According to RPBE, an atomically thin sheet of BiSbSeTe₂ (+4% equibiaxial in-plane strain) (remark: doubtful) has an ionisation energy of 5.39 eV.
According to PET-OMat-S+D3(BJ) (machine-learned potential), Zr₃SiO₈ (#215) (+3.6% uniaxial deformation along [110]) has an energy relative to the unstrained structure of 9.642 meV atom⁻¹ and a uniaxial stress (+ tensile, − compressive) of 7.951 GPa.